- purple plague (AuAl2), (110) slab: r2SCAN surface energy 1.33 J/m²
- ordered AgInTe1.5S0.5 (space group No. 5), (20-1) slab: r²SCAN+rVV10 surface energy 0.44 J/m²
- ZnGa2O4 (space group R-3), (14-50) surface: r2SCAN surface energy 1.27 J/m²
- tetragonal Ni3Ta, (111) slab, spin polarization neglected: r2SCAN surface energy 2.84 J/m²
- BeAl2SiAs4 (space group I-42m), (110) surface: r2SCAN surface energy 0.90 J/m²
- TiPbBa2O6 (space group No. 225), (211) slab: r2SCAN surface energy 0.93 J/m²
- ordered Mg0.5Hg0.5SnP2 (space group No. 121), (100) slab: r²SCAN+rVV10 (remark: may be polar) surface energy 0.97 J/m²
- Sc2TaB6 (space group P6/mmm), (11-26) surface: r2SCAN surface energy 2.93 J/m²
- Re6Sr4O19 (space group No. 164), (10-11) slab: r2SCAN surface energy 0.94 J/m²
- TiNiNa2O4 (space group No. 57), (011) slab: r²SCAN+U surface energy 1.06 J/m²
- iron palladium (FePd) (space group No. 129), (103) slab: r2SCAN surface energy 1.80 J/m²
- NiBi2O4 (space group No. 130), (112) slab, spin polarization neglected: r²SCAN+U surface energy 0.66 J/m²
- Ca6CBi2 (space group P-3m1), (10-11) surface: r2SCAN surface energy 0.54 J/m²
- Ga3Co2Li (space group No. 164), (01-12) slab: r2SCAN surface energy 1.18 J/m²
- KSbO3-type Os3Bi3O11, (100) slab: r2SCAN surface energy 1.02 J/m²
- Rh2As (space group Fm-3m), (111) surface: r2SCAN surface energy 1.56 J/m²
- AlNbHf2 (space group No. 63), (221) slab: r2SCAN surface energy 2.00 J/m²
- Al6MnC4 (space group No. 164), (10-11) slab: r2SCAN surface energy 1.46 J/m²
- Sc2GeO5 (space group C2/c), (310) surface: r2SCAN surface energy 1.15 J/m²
- AlNaS2 (space group No. 61), (012) slab: r²SCAN+rVV10 (remark: perhaps lowered by a distortion) surface energy 0.72 J/m²
- ReTi5Zr3 (space group No. 1), (010) slab: r2SCAN surface energy 1.80 J/m²
- Zr2P4O13S (space group No. 5), (001) slab: r²SCAN+rVV10 (remark: may be polar) surface energy 0.48 J/m²
- TaZrB4 (space group No. 191), (10-12) slab: r2SCAN surface energy 2.28 J/m²
- SnCo2Ti2Te (space group No. 122), (001) slab, spin polarization neglected: r²SCAN+rVV10 surface energy 2.32 J/m²